First-principles data

Within harmonic transition-state theory on r2SCAN+rVV10//rev-vdW-DF2, HCHO* → CH2* + O* on Rh(111) already carrying 3.0 × 10¹⁴ PF3/cm² (surface cell area 1.01 nm²) (remark: the same calculation in rev-vdW-DF2 missed its lab check on clean surfaces' barriers; the slab's lower magnetic state isn't used) is found to have a 200 °C forward rate constant, log10(k/s⁻¹) of 1.9, a 300 °C forward rate constant, log10(k/s⁻¹) of 3.9, a 400 °C forward rate constant, log10(k/s⁻¹) of 5.3 and a log10 of the backward rate constant in site⁻¹ s⁻¹ at 300 °C and unit coverages of -0.1. the reaction N2O* → NO* + N* on Mo(110) precovered with 4.5 N(CH3)2 per nm² (1.12 nm² cell) was studied in harmonic transition-state theory on optB88-vdW//rev-vdW-DF2 (remark: the same calculation in rev-vdW-DF2 missed its lab check on clean surfaces' barriers; an adsorbed state may be short-lived; it may split as it lands; the layer rearranges into a higher form than its reference, and a lower one may exist; no saddle, as the path falls straight to the products), where its 200 °C forward rate constant, log10(k/s⁻¹) equals 12.6, its 300 °C forward rate constant, log10(k/s⁻¹) equals 12.8 and its 400 °C forward rate constant, log10(k/s⁻¹) equals 13.0. CH3CH2OH* dissociation to CH2CH2OH* and H* on the Ir(111) surface with 1.9 preadsorbed EtCp ligands per nm² (surface cell area 1.61 nm²) was studied in harmonic transition-state theory on RPBE//rev-vdW-DF2, where its 200 °C forward rate constant, log10(k/s⁻¹) equals -2.9, its 300 °C forward rate constant, log10(k/s⁻¹) equals -0.5, its 400 °C forward rate constant, log10(k/s⁻¹) equals 1.2 and its log10 of the backward rate constant in site⁻¹ s⁻¹ at 300 °C and unit coverages equals 2.9. Within harmonic transition-state theory on optB88-vdW//rev-vdW-DF2, the reaction Zr(cyclo[C(CH2)CHCHCHCH])(MeCp)* → Zr(MeCp)* + cyclo[C(CH2)CHCHCHCH]* on Al-terminated D023-ZrAl3(110) (remark: the same calculation in rev-vdW-DF2 missed its lab check on barriers; only an estimate, as no saddle converged) is found to have a 200 °C forward rate constant, log10(k/s⁻¹) of 5.9, a 300 °C forward rate constant, log10(k/s⁻¹) of 7.3, a 400 °C forward rate constant, log10(k/s⁻¹) of 8.2 and a log10 of the backward rate constant in site⁻¹ s⁻¹ at 300 °C and unit coverages of 1.2. Within harmonic transition-state theory on optB88-vdW//rev-vdW-DF2, the (CH3)2NNH2* → CH3N(CH2)NH2* + H* step on the (0001) facet of Ru precovered with 1.3 COD per nm² (1.59 nm² cell, cod: 1,5-cyclooctadiene) (remark: the same calculation in rev-vdW-DF2 missed its lab check on clean surfaces' barriers; may be too fast, as any rise to the separated fragments isn't counted) is found to have a 200 °C forward rate constant, log10(k/s⁻¹) of 6.5, a 300 °C forward rate constant, log10(k/s⁻¹) of 7.6 and a 400 °C forward rate constant, log10(k/s⁻¹) of 8.3. the reaction Co(iPr-amd)2* → Co(CH3CH(CH3)NC(CH3)NC(CH3)CH3)(iPr-amd)* + H* on Co/Si-terminated CoSi(100) precovered with 20.5 Co per nm² (1.56 nm² cell, iPr-amd: N,N'-diisopropylacetamidinate) was studied in harmonic transition-state theory on optB88-vdW//rev-vdW-DF2 (remark: the same calculation in rev-vdW-DF2 missed its lab check on clean surfaces' barriers; may be too fast, as any rise to the separated fragments isn't counted), where its 200 °C forward rate constant, log10(k/s⁻¹) equals 5.2, its 300 °C forward rate constant, log10(k/s⁻¹) equals 6.5, its 400 °C forward rate constant, log10(k/s⁻¹) equals 7.5 and its log10 of the reactive sticking coefficient at 300 °C equals 0.0. Within harmonic transition-state theory on RPBE//rev-vdW-DF2, the reaction AlI3* → AlI2* + I* on Al-terminated θ-CuAl2(001) precovered with 3.8 (Cp) per nm² (surface cell area 1.83 nm²) (remark: the surface itself rearranges; the search may have missed a lower arrangement of the layer; no saddle, and the path may rise further; may be too fast, as any rise to the separated fragments isn't counted) is found to have a 200 °C forward rate constant, log10(k/s⁻¹) of -12.0, a 300 °C forward rate constant, log10(k/s⁻¹) of -7.8 and a 400 °C forward rate constant, log10(k/s⁻¹) of -4.8. Within harmonic transition-state theory on r2SCAN+rVV10//rev-vdW-DF2, the reaction CoO(EtCp)* → CoO* + (EtCp)* on Co(0001) (remark: the same calculation in rev-vdW-DF2 missed its lab check on barriers; the saddle has no imaginary mode on a rigid slab; its magnetic state may differ from rev-vdW-DF2's; the barrier may be far too high, as the path may not begin at the reactant's lowest pose) is found to have a 200 °C forward rate constant, log10(k/s⁻¹) of 3.6, a 300 °C forward rate constant, log10(k/s⁻¹) of 5.1, a 400 °C forward rate constant, log10(k/s⁻¹) of 6.2 and a log10 of the backward rate constant in site⁻¹ s⁻¹ at 300 °C and unit coverages of 6.8. Within harmonic transition-state theory on optB88-vdW//rev-vdW-DF2, the reaction Si2Cl6* → 2 SiCl3* on Ni-terminated δ-Ni2Si(100) (axes b < a < c) precovered with 1.9 CH2CHCH2 per nm² (1.05 nm² cell) (remark: the same calculation in rev-vdW-DF2 missed its lab check on clean surfaces' barriers; the barrier may be too high, as the path starts above the reactants' lowest state; the layer rearranges into a higher form than its reference, and a lower one may exist; may be too fast, as any rise to the separated fragments isn't counted) is found to have a 200 °C forward rate constant, log10(k/s⁻¹) of -0.8, a 300 °C forward rate constant, log10(k/s⁻¹) of 1.8, a 400 °C forward rate constant, log10(k/s⁻¹) of 3.6 and a decadic logarithm of the reactive sticking coefficient at 300 °C in the absence of blocking by the layer of -6.1. the reaction SiH3CH3* → SiH2CH3* + H* on Si-terminated Mo3Si(110) precovered with 7.4 Br per nm² (1.35 nm² cell) was studied in harmonic transition-state theory on RPBE//rev-vdW-DF2 (remark: the layer rearranges into a higher form than its reference, and a lower one may exist; the reactant is unbound in this method, so this means little), where its 200 °C forward rate constant, log10(k/s⁻¹) equals -8.1, its 300 °C forward rate constant, log10(k/s⁻¹) equals -4.8 and its 400 °C forward rate constant, log10(k/s⁻¹) equals -2.5. the elementary step Ni(CH2CHCH2)* → Ni* + CH2CHCH2* on the Al-terminated NiAl(100) slab was studied in harmonic transition-state theory on rev-vdW-DF2 (remark: this method missed its lab check on barriers), where its 200 °C forward rate constant, log10(k/s⁻¹) equals 4.7, its 300 °C forward rate constant, log10(k/s⁻¹) equals 6.1, its 400 °C forward rate constant, log10(k/s⁻¹) equals 7.1 and its log10 of the backward rate constant in site⁻¹ s⁻¹ at 300 °C and unit coverages equals 5.6. the AlI dissociation step on Al-terminated Ni2Al3(10-11) (AlI(a) → Al(a) + I(a)) was studied in harmonic transition-state theory on RPBE//rev-vdW-DF2, where its 200 °C forward rate constant, log10(k/s⁻¹) equals 7.4, its 300 °C forward rate constant, log10(k/s⁻¹) equals 8.3, its 400 °C forward rate constant, log10(k/s⁻¹) equals 8.9, its log10 of the backward rate constant in site⁻¹ s⁻¹ at 300 °C and unit coverages equals 6.2 and its log10 of the reactive sticking coefficient at 300 °C equals 0.0. Within harmonic transition-state theory on RPBE//rev-vdW-DF2, the decomposition of CH2C(CH2)N* to CH2CN* + CH2* on the (111) face of NiSi terminated by both nickel and silicon and carrying 2.6 Ni adatoms per square nanometer (surface cell area 1.16 nm²) (remark: the barrier may be too low, as DFT didn't follow the whole path) is found to have a 200 °C forward rate constant, log10(k/s⁻¹) of -0.8, a 300 °C forward rate constant, log10(k/s⁻¹) of 1.8, a 400 °C forward rate constant, log10(k/s⁻¹) of 3.6 and a log10 of the backward rate constant in site⁻¹ s⁻¹ at 300 °C and unit coverages of 3.4. Hf(NH2)Br2* → Hf(NH)Br2* + H* on Hf/N-terminated HfN(100) was studied in harmonic transition-state theory on rev-vdW-DF2 (remark: this method missed its lab check on barriers; the barrier may be too low, as DFT didn't follow the whole path), where its 200 °C forward rate constant, log10(k/s⁻¹) equals 7.6, its 300 °C forward rate constant, log10(k/s⁻¹) equals 8.5, its 400 °C forward rate constant, log10(k/s⁻¹) equals 9.2 and its log10 of the backward rate constant in site⁻¹ s⁻¹ at 300 °C and unit coverages equals 3.7. Mo(CO)3* dissociation to Mo(CO)2* + CO* on Mo5Si3(110)-Si was studied in harmonic transition-state theory on rev-vdW-DF2 (remark: this method missed its lab check on barriers; the saddle has no imaginary mode on a rigid slab; the barrier may be too low, as DFT didn't follow the whole path), where its 200 °C forward rate constant, log10(k/s⁻¹) equals -4.5, its 300 °C forward rate constant, log10(k/s⁻¹) equals -1.4, its 400 °C forward rate constant, log10(k/s⁻¹) equals 0.8 and its log10 of the backward rate constant in site⁻¹ s⁻¹ at 300 °C and unit coverages equals -2.2. Within harmonic transition-state theory on rev-vdW-DF2, the reaction Mo(N(CH3)2)* → Mo(CH3NCH2)* + H* on Mo/Si-terminated tetragonal MoSi2(110) (remark: this method missed its lab check on barriers; the barrier may be too low, as DFT didn't follow the whole path) is found to have a 200 °C forward rate constant, log10(k/s⁻¹) of 7.6, a 300 °C forward rate constant, log10(k/s⁻¹) of 8.5, a 400 °C forward rate constant, log10(k/s⁻¹) of 9.1 and a log10 of the backward rate constant in site⁻¹ s⁻¹ at 300 °C and unit coverages of 10.4. Within harmonic transition-state theory on r2SCAN+rVV10//rev-vdW-DF2, Pt(cyclo-CH2CH2CHCHCH2CHCHCH)* → Pt* + cyclo-CH2CH2CHCHCH2CHCHCH* on Pt(111) (remark: the same calculation in rev-vdW-DF2 missed its lab check on barriers; the saddle has no imaginary mode on a rigid slab; the barrier may be too low, as DFT didn't follow the whole path; the barrier may be far too high, as the path may not begin at the reactant's lowest pose; DFT didn't follow the whole path) is found to have a 200 °C forward rate constant, log10(k/s⁻¹) of -0.6, a 300 °C forward rate constant, log10(k/s⁻¹) of 1.7, a 400 °C forward rate constant, log10(k/s⁻¹) of 3.4 and a log10 of the backward rate constant in site⁻¹ s⁻¹ at 300 °C and unit coverages of 5.1. SiHCl3* scission to SiHCl2* + Cl* on Si-terminated ZrSi2 (021) (axis convention c < a < b) was studied in harmonic transition-state theory on optB88-vdW//rev-vdW-DF2 (remark: the same calculation in rev-vdW-DF2 missed its lab check on barriers; the saddle is mainly another motion than the bond's breaking), where its 200 °C forward rate constant, log10(k/s⁻¹) equals 8.4, its 300 °C forward rate constant, log10(k/s⁻¹) equals 9.1, its 400 °C forward rate constant, log10(k/s⁻¹) equals 9.5, its log10 of the backward rate constant in site⁻¹ s⁻¹ at 300 °C and unit coverages equals -3.3 and its log10 of the reactive sticking coefficient at 300 °C equals -3.1. Within harmonic transition-state theory on rev-vdW-DF2, AlHF2* → AlF2* + H* on Al/Ru-terminated RuAl(110) (remark: this method missed its lab check on barriers) is found to have a 200 °C forward rate constant, log10(k/s⁻¹) of 11.7, a 300 °C forward rate constant, log10(k/s⁻¹) of 12.0, a 400 °C forward rate constant, log10(k/s⁻¹) of 12.2 and a log10 of the reactive sticking coefficient at 300 °C of 0.0.